Task: estimate the DD-PBE0 on HSE06 geometries result for N in an interstitial position in monoclinic ZrO2 (space group P21/c, monoclinic) (charge -2, spin 1/2, about C1 symmetry, nucleus: Zr with 7 O at 2.10 to 2.44 Å and 1 N at 2.17 Å, 2.17 Å from the atom with the most spin) (remark: this charge is never the stable one).
Answer: ⁹¹Zr quadrupole coupling constant CQ 26.4 MHz and atomic spin population (Voronoi partitioning) 0.007 electrons